Computed values

Crystal; Symmetry; experiment; Method; Remark; Computed energy band gap [eV]
C8H24Cl2CuN4O8; P-1, No. 2; -; HSE06; -; 3.64
ZnCa2O2Br2; I4/mmm, No. 139; -; HSE06; -; 3.43
PaCuTlS4; P2_1/m, No. 11; -; HSE06; -; 0.00
NiCo; P4/nmm, No. 129; -; r2SCAN; -; 0.00
PbBeF4; Pnma; -; r²SCAN+rVV10; -; 5.79
alpha-FeP4; -; band gap = 0.32 eV (monoclinic, 300 K, thermal gap, twice the resistivity activation energy, resistivity vs temperature); GW (G0W0 from r²SCAN); -; 1.28
C10H5F3N4S; P-1, No. 2; -; HSE06; -; 3.18
SmTlGeS4; P2_1/m, No. 11; -; r²SCAN+rVV10; 4f levels left out; 2.26
ordered TiGe0.75Si0.25; P2_1/m, No. 11; -; HSE06; -; 0.00
C19H15N3O; P-1; -; r²SCAN+rVV10; -; 3.09
Ag2VO6P; C2/m, No. 12; -; HSE06; -; 3.27
ScF3; R-3c; -; HSE06; -; 8.88